First-principles data

monoclinic Cl₆Na₃Y
functional: r2SCAN+rVV10
crystal density: 2.53 g/cm^3
formation energy ΔEcp relative to the most competing phases: 5 meV per atom
cohesive energy: 3.93 eV atom⁻¹

ordered W₀.₅Mo₀.₅O₃ [Pmn2₁]
functional: r2SCAN
crystal density: 6.02 g/cm^3
formation energy ΔEcp relative to the most competing phases: 55 meV per atom
cohesive energy: 5.97 eV atom⁻¹

rock-salt LaSe [Fm-3m]
functional: r2SCAN+rVV10
crystal density: 6.44 g/cm^3
cohesive energy: 5.74 eV atom⁻¹
electronic DOS g(EF): 0.62 per eV per atom
observed: cohesive energy = 1062 kJ/mol (extrapolated to 0 K from high temperature, Knudsen effusion mass spectrometry)

F₂Sr₂Te [I4/mmm]
functional: r2SCAN+rVV10
crystal density: 5.04 g/cm^3
formation energy ΔEcp relative to the most competing phases: 4 meV per atom
cohesive energy: 5.01 eV atom⁻¹

H₆LiNa₂Y [P2₁/c]
functional: r2SCAN
crystal density: 1.85 g/cm^3
formation energy ΔEcp relative to the most competing phases: 185 meV per atom
cohesive energy: 2.50 eV atom⁻¹

Br₆In₂Th [C2/c]
functional: r2SCAN+rVV10
crystal density: 5.49 g/cm^3
formation energy ΔEcp relative to the most competing phases: -2 meV per atom
cohesive energy: 3.71 eV atom⁻¹

BrF₅Pb₃ [Pm]
functional: r2SCAN
crystal density: 7.77 g/cm^3
formation energy ΔEcp relative to the most competing phases: 84 meV per atom
cohesive energy: 3.80 eV atom⁻¹

Au₄Na₂Sc₃ [I4/mmm]
functional: r2SCAN+rVV10
crystal density: 8.41 g/cm^3
cohesive energy: 3.98 eV atom⁻¹
electronic DOS g(EF): 0.561 per eV per atom

Os₂Si₂U [I4/mmm]
functional: r2SCAN
crystal density: 13.44 g/cm^3
formation energy ΔEcp relative to the most competing phases: -91 meV per atom
cohesive energy: 6.89 eV atom⁻¹
electronic DOS g(EF): 0.61 per eV per atom

La₅N₉Si₃ [Cmce]
functional: r2SCAN
crystal density: 6.14 g/cm^3
formation energy ΔEcp relative to the most competing phases: -61 meV per atom
cohesive energy: 6.10 eV atom⁻¹

C₂Os₃Re₂Ti [P6̄m2]
functional: PBEsol
crystal density: 17.53 g/cm^3
electronic DOS g(EF): 0.57 per eV per atom

GeSi₂Zr [Cmcm]
functional: r2SCAN
crystal density: 4.94 g/cm^3
formation energy ΔEcp relative to the most competing phases: 168 meV per atom
cohesive energy: 5.05 eV atom⁻¹
electronic DOS g(EF): 0.24 per eV per atom